DFT results

bare TiN(100) surface, ordered monolayer of the carboxylic acid C12H22O2 (R-COOH → RCOO* + ½ H2, R = undec-10-enyl), surface density 3.2 molecules per nm², 2 in each cell by rev-vdW-DF2 (remark: this kind of calculation missed its lab check; such tilts were far too large) => average tail tilt angle from the surface normal 55 degrees
bare Pt(111), ordered monolayer of the alcohol C8H18O (R-OH → RO* + ½ H2, R = octyl), 4.28 molecules per nm², 2 per cell by rev-vdW-DF2 (remark: this kind of calculation missed its lab check; such tilts were far too large) => average tail tilt angle from the surface normal 40.5 degrees
bare rutile SnO2(110), ordered monolayer of the thiol C6HF5S (R-SH → RS* + H*, R = pentafluorophenyl, H* on a surface anion), 3.11 molecules per nm², 2 per cell by rev-vdW-DF2 (remark: this kind of calculation missed its lab check; sensitive to the slab's thickness; such tilts were far too large) => average tail tilt angle from the surface normal 42 degrees
uncoated wurtzite-phase ZnO (10-10), ordered monolayer of the sulfonic acid C10H5F17O3S (R-SO3H → RSO3* + H*, R = 1H,1H,2H,2H-perfluorodecyl, H* on a surface anion), surface density 2.39 molecules per nm², 2 in each cell by rev-vdW-DF2 (remark: this kind of calculation missed its lab check; such tilts were far too large) => average tail tilt angle from the surface normal 53 degrees
bare Au(111), ordered monolayer of the phosphonic acid C12H11O3P (R-PO(OH)2 → RPO3H* + ½ H2, R = biphenyl-4-yl), 3.92 molecules per nm², 2 per cell by rev-vdW-DF2 (remark: this kind of calculation missed its lab check; such tilts were far too large; without the herringbone reconstruction) => average tail tilt angle from the surface normal 33 degrees
bare GaN(10-10), ordered monolayer of the alcohol C18H38O (R-OH → RO* + H*, R = octadecyl, H* on a surface anion), 2.43 molecules per nm², 2 per cell by rev-vdW-DF2 (remark: this kind of calculation missed its lab check; such tilts were far too large) => average tail tilt angle from the surface normal 65.5 degrees
bare tetragonal SrTiO3(001), TiO2-ended, ordered monolayer of the carboxylic acid C19H38O2 (R-COOH → RCOO* + H*, R = octadecyl, H* on a surface anion), surface density 4.95 molecules per nm², 3 in each cell by rev-vdW-DF2 (remark: this kind of calculation missed its lab check; such tilts were far too large) => average tail tilt angle from the surface normal 31 degrees
clean niobium (110) surface, ordered monolayer of the amine C12H27N (R-NH2 → RNH2*, R = dodecyl), surface density 5.21 molecules per nm², 2 in each cell by rev-vdW-DF2 (remark: this kind of calculation missed its lab check; such tilts were far too large) => average tail tilt angle from the surface normal 24 degrees
clean tantalum (110) surface, ordered monolayer of the amine C4H11N (R-NH2 → RNH2*, R = butyl), surface density 5.21 molecules per nm², 2 in each cell by rev-vdW-DF2 (remark: this kind of calculation missed its lab check; such tilts were far too large) => average tail tilt angle from the surface normal 22 degrees